DFT results

crystal; symmetry; system; method; E_vac − E_VBM at the G0W0 level [eV]; G0W0 electron affinity of the most stable surface [eV]
Be9Te6Se2Br2; Pmm2; (001) surface; band alignment in G0W0 (on r2SCAN's bands); 6.53; 3.29
Na2CdCl4; Pbam; (010) face; band alignment in G0W0 (on r2SCAN's bands); 9.40; 2.87
Li2PbZnO4; P2/m; (111) face; band alignment in G0W0 (on r2SCAN's bands); 6.74; 3.69
iodargyrite (AgI); -; (11-20) face; band alignment in G0W0 (on r2SCAN's bands); 6.99; 4.18